Computed values

| formula | system | method | remark | screening function (0.45 Å apart) | screening function (0.5 Å apart) | screening function (0.6 Å apart) | screening function (0.7 Å apart) | screening function (0.8 Å apart) | screening function (0.9 Å apart) |
|---|---|---|---|---|---|---|---|---|---|
| isolated Re⁰–Os⁰ atom pair | lowest-lying state found, rV(r)/(Z_1Z_2) in atomic units | scalar-relativistic r2SCAN | not checked against measurements | 0.0412 | 0.0322 | 0.0195 | 0.0123 | 0.00801 | 0.00525 |